| crystal | system | functional | remark | q$_{IAO}$(Zr) in the ground state [e] |
|---|---|---|---|---|
| a-ZrO$_{2}$ on a-Al$_{2}$O$_{3}$ | Zr atom (bonded to 7 O at 2.03 to 2.60 Å; 2.4 Å from the defect's centre; 3.9 Å into the amorphous ZrO2 from the interface) at an O vacancy (charge 0; 4.1 Å into the amorphous ZrO2 from the interface) in a stack | HSE06 | one small model of the interface; includes a wider rearrangement of the stack | 1.34 |